DFT results

Formula, Case, Method, Remark, Result
reaction Cu(P(CH3)3)(acac)* → Cu(P(CH3)3)* + acac* on Al-terminated θ-CuAl2(001) precovered with 10.9 Al per nm², "1.83 nm² cell, acac: acetylacetonate", optB88-vdW//rev-vdW-DF2, "this method puts whole depositions too far uphill; the surface itself rearranges; an adsorbed state may be short-lived; it may split as it lands; the layer rearranges into a higher form than its reference, and a lower one may exist", reaction energy (each species adsorbed separately) -1.47 eV
the reaction CH2OH* → CHOH* + H* on Al-terminated NiAl(100), -, RPBE//rev-vdW-DF2, not checked against measurements, reaction energy (each species adsorbed separately) 0.36 eV
reaction Hf(CH2)(CH3)Cp2* → Hf(CH3)Cp2* + CH2* on Hf/N-terminated HfN(100), -, rev-vdW-DF2, this method puts whole depositions too far uphill, reaction energy (each species adsorbed separately) 0.34 eV
CO₂* → CO* + O* step on an Ir(111) surface pre-dosed with 7.8 CO per nm², supercell area of 1.03 nm², rev-vdW-DF2, "not checked against measurements; the layer rearranges into a higher form than its reference, and a lower one may exist", reaction energy (each species adsorbed separately) -0.03 eV
"Ge(110), with one H on each top Ge atom", "etch step (*Ge)GeH3 → *GeH + GeH2(g) (GeH2 leaving; once the site has reacted with 2 H2), 1.36 nm² cell", RPBE//r2SCAN+rVV10, r2SCAN+rVV10 missed its lab check on desorption; may include the relief of strain in an etched pit, reaction energy (to the separated products) 0.58 eV
the reaction Ti(CH3CH(CH3)O)2* + H* → Ti(CH3CH(CH3)O)* + CH3CH(CH3)OH* on Si/Ti-terminated C54-TiSi2(131) (axes a < b < c), -, rev-vdW-DF2, this method puts whole depositions too far uphill, reaction energy (each species adsorbed separately) 1.72 eV
"organosilicate glass (SiCOH) in porous form (methyl:Si = 2:3, cell formula Si₂₇C₁₈O₄₅H₅₄)", "reaction Si-O + H2S → Si-SH + H-O of one molecule with one Si-O bond, for one 1.61 Å Si–O bond chosen for its low-energy transition state, attacked Si coordinated by 4 O, leaving O by 2 Si, Si–O–Si angle 146°", r2SCAN+rVV10, this method missed its lab check on reaction energies; the glass is a bond-switching model, "reaction energy (from the free gas and the empty glass, negative if favourable) 0.65 eV"
"Br-terminated Si(100)-(2×1), one Br per dimer atom", "etch step (*Si)2SiBr2 + HBr(g) → (*Si)SiBr3 + *SiH (HBr breaking the Si-Si back bond; once the site has reacted with 1 Br2), 1.18 nm² supercell", HSE06-D3(BJ)//r2SCAN+rVV10, not checked against measurements; includes the strain of a crowded layer; one ligand starts as a bridge to another atom; other bonds change too, "reaction energy (from the separated reactants to the product) 0.30 eV; reaction energy (from the separated reactants to the product, at the best site found) -0.48 eV"